Calculated properties

Crystal  Space group  Case  Functional  avg. 1NN radial relaxation around the defect (+ outward, − inward) [Å]  Displacement d_max of the most displaced host atom [Å]
monoclinic Sn₄S₇Se  Pm  neutral S vacancy (site 4 of 7), 24-atom simulation cell  PBE+D3(BJ)  0.013  0.687